DFT results

Calculations on the La<sub>Zr</sub>–V<sub>O</sub> pair in tetragonal ZrSiO<sub>4</sub> (zirconium(IV) silicate) in I4<sub>1</sub>/amd (charge 0, spin 1/2, about Cs symmetry, nucleus: Si with 3 O at 1.61 to 1.62 Å, with the most spin) with HSE (remark: this charge is never the stable one; the isotropic part lacks core polarization) yield a principal ²⁹Si hyperfine value (smallest in size) of -481 MHz, a principal ²⁹Si hyperfine value (middle in size) of -482 MHz and a principal ²⁹Si hyperfine value (largest in size) of -610 MHz.
With PBEsol ΔSCF on r²SCAN+rVV10 geometries, we obtain for a Si atom (in Cl4Si2; bonded to Cl and Si, and to 3 N of the surface) of reacted Si2Cl6 (split into Cl4Si2 (on N and Si) and 2 × Cl (on Si)) on β-Si<sub>3</sub>N<sub>4</sub> (0001) surface without adsorbates (surface coverage 0.67 nm⁻²) (remark: its lab check passed, but had no case like this; the surface is metastable, as it has a lower form; other products may be lower) a core-level Si 2p3/2 binding energy (from the vacuum level of the adsorbate-free surface, calibrated to one measured line) of 108.26 eV and a core-level Si 2p3/2 binding-energy shift (relative to the substrate's own line) of 1.53 eV.
Calculations on the gas-phase dissociative ionization e⁻ + Zr(NMe2)(OH)3 → Zr(OH)3 + NMe2⁺ (rearranged) + 2 e⁻ with ωB97M-V//ωB97X-D3(BJ) (remark: not checked against measurements) yield a thermochemical threshold energy at 0 K of 9.40 eV.
Calculations on an ordered monolayer of the phosphonic acid C8H19O3P (R-PO(OH)2 → RPO3H* + ½ H2, R = octyl) on clean rhenium (0001) surface (packing density 4.36 molecules/nm², 2 per supercell) with optB88-vdW on rev-vdW-DF2 geometries (remark: not checked against measurements) yield a reaction energy per molecule (from the uncoated surface and the gas, negative if favourable) of -3.20 eV.
With r²SCAN on HSE06 geometries, we obtain for Ag on C's site in C in Fd-3m (charge -2, spin 1/2, about Cs symmetry, nucleus: C with 4 C at 1.52 to 1.55 Å, 5.34 Å from the atom with the most spin, mean of 2 alike) a net spin on the atom (in its Voronoi cell) of 0.015 electrons.
With rev-vdW-DF2, we obtain for the reaction Ni(CO)4* → Ni(CO)3* + CO* on Ni-terminated δ-Ni2Si(100) (axes b < a < c) precovered with 3.8 CO per nm² (1.05 nm² cell) (remark: this method missed its lab check on clean surfaces' barriers; the layer rearranges into a higher form than its reference, and a lower one may exist; only an estimate, as no saddle converged) an energy of the transition state relative to the gas-phase reactant of -1.62 eV.
With r²SCAN+rVV10//rev-vdW-DF2, we obtain for SiH<sub>2</sub>Cl<sub>2</sub>(a) → SiH<sub>2</sub>Cl(a) + Cl(a) on Si-terminated TaSi<sub>2</sub>(10-12) predosed to a coverage of 7.9 Br atoms/nm² (in-plane cell area 1.53 nm²) (remark: the same calculation in rev-vdW-DF2 missed its lab check on clean surfaces' barriers; the surface itself rearranges; an adsorbed state may be short-lived; it may split as it lands; the layer has a lower arrangement that the search missed; the layer rearranges into a higher form than its reference, and a lower one may exist; may include a further rebuilding of the surface; only an estimate, as no saddle converged) an activation barrier from the adsorbed reactant of 2.54 eV.
Calculations on a Ga atom (with a share of the trapped electrons; neighbours O at 1.85, 1.85 and 1.89 Å; nearest metal Ga at 2.38 Å; 4.75 Å from the defect) at interstitial H (charge -1; as a hydroxyl; nearest metals Ga at 2.4 Å, Zn at 2.5 Å, Ga at 2.7 Å, Zn at 2.8 Å and Ga at 2.9 Å) in amorphous Ga-Zn oxide (Ga:Zn = 2:1) with HSE06 ΔSCF on r²SCAN geometries (remark: not checked against measurements; a learned potential made the glass; metals trap two of the electrons; includes a lasting rearrangement of the glass; without the cell's charged background, about 0.2 eV higher per unit of positive charge) yield a core-level Ga 2p binding-energy shift (relative to its element's mean in the defect-free film) of -0.53 eV.
With r²SCAN-D4//ωB97X-D3(BJ), we obtain for the gas-phase ion-pair formation e⁻ + TaCl3(OiPr)2 → TaCl3(OiPr)⁻ + OiPr⁺ (rearranged) + e⁻ (remark: not checked against measurements) a thermochemical threshold energy at 0 K of 8.59 eV.
With r²SCAN, we obtain for an O atom (bonded to 1 Ga and 2 Zn; 3.13 Å from the defect) at interstitial H (charge -1; as H on metal; nearest metals Zn at 1.7 Å, Ga at 1.7 Å, Ga at 2.7 Å, Zn at 2.8 Å and Zn at 3.1 Å) in amorphous Ga-Zn mixed oxide with a molar Ga-to-Zn ratio of 1:2 (remark: not checked against measurements; a learned potential made the glass; usually not the lowest form at this charge; without the cell's charged background, about 0.2 eV higher per unit of positive charge; with the core hole its sign may differ) an initial-state O 1s binding-energy shift (relative to its element's mean in the defect-free film) of -0.13 eV and an initial-state O 1s binding-energy shift (relative to the same atom without the defect) of 0.21 eV.
Calculations on interstitial H in 2H-MoTe2 in P63/mmc with DD-RSH-CAM (remark: this method missed its lab check on levels) yield an emission width at 300 K (hole capture at charge 0) of 0.33 eV.
With r²SCAN, we obtain for a free-standing 1.14 nm thick (110) film of WSi2 in I4/mmm (5 atomic layers, with 5.6 O atoms/nm² adsorbed in an ordered layer on the top face) a relaxed interlayer spacing (layers 1 and 2 from the top) of 2.268 Å, a relaxed interlayer spacing (layers 2 and 3 from the top) of 2.271 Å and a relaxed interlayer spacing (layers 3 and 4 from the top) of 2.276 Å.